We ran transition-state theory on RPBE on a single Ag adatom at a close-packed step of Ni(100) (remark: the same calculation in r2SCAN+rVV10 missed its lab check on barriers; the prefactor is assumed, and may be tenfold off) and found that its exchange rate per path for step descent at 25 °C is 3.6e-06 s⁻¹, its exchange rate per path for step descent at 100 °C is 0.013 s⁻¹, its exchange rate per path for step descent at 250 °C is 150 s⁻¹ and its exchange rate per path for step descent at 400 °C is 27000 s⁻¹.
We ran transition-state theory on PBEsol with r2SCAN+rVV10's prefactor on a single Sb adatom at an A step (with a square microfacet) of Cu(111) (remark: the same calculation in r2SCAN+rVV10 missed its lab check on barriers; the prefactor is assumed, and may be tenfold off; only a scale, as the barrier is under 3 kT) and found that its exchange rate per path for step descent at 400 °C is 1.3e+11 s⁻¹.